| compound | system | method | remark | result |
|---|---|---|---|---|
| adsorbate-free (-111) face of monoclinic-phase HfO2 | band of the symmetric N-C stretch of CH3 bonded to N (mixed with the Si-O stretch of O bonded to two Hf and Si; the higher in wavenumber of 2 such; one mode per cell) at the reacting site after the step SiMe2(NMe2)2 → SiMe2(NMe2)* + NMe2*, lateral cell size 1.3 nm² | r2SCAN+rVV10 | the product may have lower forms | d_avg of the bonds involved in the stretching mode 1.449 Å; Cartesian IFC between the bonded atoms in the bond direction 19.7 eV/Å²; fraction of the band's vibrational character from the assigned motion 58 % |
| fcc copper (111) junction containing 12 boron atoms per square nanometre at the interface | bottom-to-top order, close-packed directions parallel, both leads aligned | PBEsol + Landauer transport | the same calculation in r2SCAN missed its lab check on sharp joins of pure metals; an idealized interface; a lower structure may exist | area-specific resistance 0.457 fΩ m²; mean probability of electron backscattering at the interface 33.7 %; Landauer G/A 0.7388 ×10¹⁵ S/m² |
| α-quartz SiO2(0001) with 9.7 geminal silanols per nm² | surface O atom (bonded to H and Si, and to In of the adsorbate; donating an H bond to O; 0.2 Å below the adsorbate-free surface's top heavy atom) beside the adsorbed product of the step O-H* + InMe3 → O-InMe2* + CH4, coverage 0.70 per nm² | PBEsol ΔSCF on r2SCAN+rVV10 geometries | its lab check passed, but had no case like this; the product may have lower forms | O 1s core-level binding energy (CLBE, from the surface's pre-adsorption vacuum level, aligned to one measured peak) 538.55 eV; XPS chemical shift of O 1s from the substrate component 0.57 eV |
| aqueous cleavage of the Si-O bond of Si(CH3)2-O in the ring Si(CH3)2O(SiH2O)3 (a cluster model of a low-k organosilicate) by HF with H3O⁺ | explicit solvation by 3 extra waters, 1 molar etchant in preassociated form, direct channel, not via an adduct | PBE0-D3(BJ)/SMD//B3LYP-D4 | this method missed its lab check; the change with temperature is unreliable | log10 of the Eyring rate constant per bond (s⁻¹) at 80 °C and 1 M preassociated etchant -2.5 |